Simulation summary

compound, space group, method, result
orthorhombic InTi2B2, Cmmm, DFT-r2SCAN, Ti-site V_zz 3.09 ×10²¹ V/m²; electric field gradient asymmetry η at the titanium nucleus 0.29; Ti quadrupolar coupling magnitude 18.5 MHz; maximum titanium nuclear quadrupole resonance (NQR) frequency 3.93 MHz; In-site V_zz 2.10 ×10²¹ V/m²; electric field gradient asymmetry η at the indium nucleus 0.61
trigonal ordered Mg0.2Zn0.8S, P3m1, DFT-r2SCAN, number of electrons in occupied 3d states per Zn atom 10; normalized first moment of the occupied Zn 3d projected density of states about the VBM -6.05 eV; number of electrons in occupied 3p states per S atom 5.3; normalized first moment of the occupied S 3p projected density of states about the VBM -2.40 eV